According to HSE06 on r2SCAN+rVV10 geometries, wurtzite GaN alloyed with Zn and Hf at 16.7% and 16.7% of the cation sites, respectively (cell relaxed to zero stress, single Ga32Zn8Hf8N48 SQS, all units switched together via the layered hexagonal phase) has a computed band gap (at the transition state) of 2.25 eV.
At the ωB97M-V//r2SCAN+rVV10 level, the reaction O-H* + Mo(C6H6)2 → O-Mo(C6H6)(C6H6·H)* at a full inhibitor layer of (dimethylamino)trimethylsilane (bound by SiMe3(NMe2) + H* → SiC3H9* + C2H7N; 2.8 per nm²) on amorphous SiO2 with 4.1 OH per 100 Å² of surface (slab cell with a surface area of 1.45 nm²) (remark: not checked against measurements; a spectator ligand has slipped on or left its metal; one patch of a glass that a learned potential made; the slab has a lower form) shows an activation barrier (from the adsorbed state) of 3.65 eV.
According to detailed balance with unit sticking on r2SCAN+rVV10//rev-vdW-DF2, CH4 on tetragonal MoSi2(112) with Si termination (remark: the same calculation in rev-vdW-DF2 missed its lab check on binding energies) has a log10 of the desorption rate constant in s⁻¹ (200 °C) of 11.2, a log10 of the desorption rate constant in s⁻¹ (300 °C) of 11.3 and a log10 of the desorption rate constant in s⁻¹ (400 °C) of 11.3.
At the HSE06 (relaxed in HSE06) level, the O-site Cl dopant in amorphous InGaZnO (In/Ga/Zn = 1/1/4) (average over sites) (remark: a learned potential made the glass; not checked against measurements; some of its traps are shallow in r2SCAN, and may ionise in a larger cell) shows a transition level below conduction band (+1/-1) of -0.63 eV.
At the transition-state theory on rev-vdW-DF2//r2SCAN+rVV10 level, the reaction HfCl4 → HfCl3* + Cl* at a full inhibitor layer of butanethiol (bound by BuSH → C4H9S* + ½ H2; 5.7 per nm²) on Ru (0001), bare (10 Pa gas pressure, 1.57 nm² cell) (remark: not checked against measurements; from a constrained structure, not a true saddle; the inhibitors move aside, over an unknown barrier; the product can fall back, so it assumes a further step that takes 1 s; the top may be a constrained point on the way into the layer; with estimated vibrations) shows a log10 of the net rate per site in s⁻¹, ignoring competing reactions (150 °C) of -28.0, a log10 of the net rate per site in s⁻¹, ignoring competing reactions (250 °C) of -25.2 and a log10 of the net rate per site in s⁻¹, ignoring competing reactions (350 °C) of -23.2.
According to RPBE on rescaled r2SCAN geometries, one phosphorus atom captured by a single vacancy in Mo (Im-3m) (vacancy creation plus P insertion beside 14 Mo, PH3 dissociating to supply P and give off H2) (remark: not checked against measurements) has a solution energy (without zero-point energy) of 0.21 eV and a solution energy (with zero-point energy from r2SCAN) of 0.01 eV.
At the DFT (PBEsol) level, rutile TiO2 with 1 Zr for Ti in 8 formula units ((001) film at +2% biaxial strain, space group P1, the ideal rutile cell's axes a ≤ b) (remark: the same calculation in PBEsol on the r2SCAN+rVV10 structure missed its lab check) shows an optical permittivity along a of 6.34, an optical permittivity along b of 6.35 and an optical permittivity along c of 7.94.
According to HSE06-D3(BJ)//r2SCAN+rVV10, the etch step NF3(g) → F (on 1 Hf) + NF2 (on 1 Hf) (NF3 breaking its N-F bond) on HfO2(-111) (monoclinic phase, bare surface) (A = 1.31 nm² per surface cell) (remark: not checked against measurements) has an activation barrier (from the adsorbed state) of 0.89 eV, a transition-state energy (relative to the separated reactants) of 0.50 eV, a reverse barrier of 1.24 eV and an overall barrier (largest rise from any state to a later one) of 0.89 eV.
According to LAK on r2SCAN geometries, a Zn atom (bonded to 5 O; 3.76 Å from the defect) at an O vacancy holding one H (charge -1; as H on metal; the missing O was bonded to 3 In and 1 Ga; nearest metals Ga at 2.0 Å, In at 2.2 Å, In at 2.3 Å, In at 2.7 Å and In at 3.0 Å) in low-density non-crystalline InGaZnO4 (mass density 5.53 g/cm³) (remark: such values missed their lab check; a learned potential made the glass; metals trap two of the electrons, and in HSE06 such forms are almost never as stable as charge +1; the sign means little, as η is near 1) has a quadrupole coupling C_Q of ⁶⁷Zn of -13.6 MHz.
At the r2SCAN+rVV10 level, C2H2 adsorbate on the clean (111) surface of iridium (coverage 0.98 × 10¹⁴ cm⁻², molecular state) shows a work function change on adsorption of -0.48 eV.
According to r2SCAN-D4//ωB97X-D3(BJ), dissociative attachment of a free electron to an isolated MgCl molecule producing Mg and Cl⁻ (remark: not checked against measurements) has a thermochemical threshold energy at 0 K of -0.04 eV.
According to hybrid DFT (HSE06), O_i defect in amorphous In-Ga-Zn oxide, cation ratio In:Ga:Zn = 4:1:1 (site forming a peroxide in charge state 0, one O bonded to Zn (2.01 Å) and two In (2.21 and 2.65 Å), the other to two In (2.20 and 2.26 Å)) (remark: a learned potential made the glass; not checked against measurements, and a related check on crystals missed; a single hole may be bound too weakly; one site in one model; includes a lasting rearrangement of the glass) has an effective correlation energy U of -0.99 eV.